Na$_3$AuS$_2$ in R32, in the Ag$_3$AuS$_2$ lattice by DFT-PBEsol => mean distance to the nearest neighbour 2.367 Å, mean distance from the Na site to its 2 nearest neighbours 2.480 Å